First-principles data

compound; functional; height of Pd above the clean surface's top atoms [Å]; displacement of Pd from the lattice site [Å]; distance from Pd to the nearest Ru [Å]; Bader charge of Pd [e]; largest displacement of a host atom [Å]
Pd substituting for one Ru atom in the first layer of the Ru(10-11) surface; rev-vdW-DF2; 0.15; 0.16; 2.69; -0.26; 0.06